First-principles data

- GeO<sub>4</sub>Si (P6<sub>3</sub>): GGA-PBEsol hole mass (harmonic mean over directions) 2.105 m_e
- Al5InN6 (P4/mmm): GGA-PBEsol hole mass (harmonic mean over directions) 0.440 m_e, shear modulus (Hill average) 176.2 GPa, Young's modulus (Hill average) 422.9 GPa, elastic constant C11 529.7 GPa, elastic constant C12 36.19 GPa
- GeS<sub>3</sub>SeSn (P1), +3% isotropic strain within the (001) plane: optB86b-vdW (remark: doubtful) hole mass (harmonic mean over directions) 0.632 m_e
- scandium aluminate (ScAlO<sub>3</sub>) (R32), uniaxial strain ε = -1% along [0001]: GGA-PBEsol (remark: doubtful) hole mass (harmonic mean over directions) 1.148 m_e